1. Ti2SiGe (P2/m), neutral Ge-on-Ti antisite, under +1.5% of biaxial strain in the (001) plane (on the ordered crystal's own axes), 24-atom cell: PBEsol mean radial shift ⟨Δr⟩ of the defect's first neighbours (negative if inward) 0.032 Å, maximum host-atom displacement 0.258 Å
2. AlGa3N4 (Amm2): PET-MAD-S 1.6+D3(BJ) (machine-learned potential) heat of formation -1.0 eV/atom